Compound & Space group & Method & E$_{form}$ [eV atom⁻¹] & observed \\
\hline
IrZr$_6$C$_4$ & No. 63 & r2SCAN & -0.95 & - \\
Sc2Au2Sn & P4/mbm & r2SCAN & -0.81 & - \\
AgPd$_2$Mg$_6$ & No. 164 & r2SCAN & -0.37 & - \\
Ba2ZnIn7 & P-4m2 & r2SCAN & -0.48 & - \\
CHCuN$_7$ & No. 19 & r²SCAN+rVV10 & 0.35 & - \\
Sr2CaBiN & P4/mmm & r²SCAN+rVV10 & -1.14 & - \\
C$_{12}$H$_{12}$FeO$_6$ & No. 14 & r²SCAN+rVV10 & -0.47 & - \\
C$_{14}$H$_{14}$N$_8$S$_4$ & No. 14 & r²SCAN+rVV10 & 0.01 & - \\
SnK$_3$Ge$_2$Br$_9$ & No. 164 & r²SCAN+rVV10 & -1.14 & - \\
ordered Hf$_{0.5}$Ti$_{0.5}$Mo$_2$ & No. 216 & r2SCAN & -0.08 & - \\
KH$_3$Se$_2$O$_6$ & No. 60 & r²SCAN+rVV10 & -1.13 & formation enthalpy = -1329.1 kJ/mol (polycrystal, 298.15 K, solution calorimetry) \\
Ag$_2$Mg$_3$Sc$_4$ & No. 12 & r2SCAN & -0.05 & - \\
RaAmC$_2$O$_6$F & No. 166 & r2SCAN & -2.54 & - \\
LiNbO3-type ScFeO$_3$ & No. 161 & r²SCAN+U & -2.79 & - \\
PtRb$_2$Sb$_2$ & No. 63 & r²SCAN+rVV10 & -0.56 & - \\
YCuSi2 & Cmcm & r2SCAN & -0.62 & - \\
Sr2Bi3 & Immm & r²SCAN+rVV10 & -0.85 & - \\
double half-Heusler NiFeTi$_2$Sb$_2$ & No. 122 & r2SCAN & -0.58 & - \\
AgZr$_3$C & No. 63 & r2SCAN & -0.48 & - \\
AmCl$_3$·6H$_2$O & No. 13 & r²SCAN+rVV10 & -1.34 & - \\
Rb3OF & C2/c & r²SCAN+rVV10 & -1.77 & - \\
YMg2Rh4Sn & R-3m & r2SCAN & -0.70 & - \\
C$_4$H$_4$F$_3$LiO$_6$S & No. 14 & r²SCAN+rVV10 & -1.18 & - \\
Hf6IrAs2 & P-62m & r2SCAN & -0.84 & - \\
Ga$_2$RuZr & No. 11 & r2SCAN & -0.56 & - \\
Zn$_3$Ti$_2$Hf & No. 123 & r2SCAN & -0.23 & - \\
Zn4CrSe5 & Cm & r2SCAN & -0.75 & - \\
ZnPt$_2$Zr$_2$ & No. 127 & r2SCAN & -0.92 & - \\
Mn$_2$NiTl$_3$F$_9$ & No. 164 & r²SCAN+U & -2.45 & - \\
NiY$_2$Sb & No. 62 & r2SCAN & -0.88 & - \\
Nb6MnAs2 & P-62m & r2SCAN & -0.39 & - \\
UCe$_2$N$_3$ & No. 71 & r2SCAN & -1.65 & - \\